underdense amorphous InGaZnO₄ of density 4.75 g/cm³, Ga atom (with a share of the trapped electrons; neighbours O at 1.87, 1.89 and 1.94 Å; nearest metal In at 2.95 Å; 1.7 Å from the defect) at an O vacancy (charge 0; the missing O was bonded to 1 In, 1 Ga and 1 Zn; nearest metals In at 1.7 Å, Ga at 1.7 Å, Zn at 2.4 Å, Ga at 3.0 Å and Zn at 3.7 Å) / LAK ΔSCF on r2SCAN geometries (remark: not checked against measurements; a learned potential made the glass) / core-level Ga 2p binding-energy shift (relative to its element's mean in the defect-free film) -0.14 eV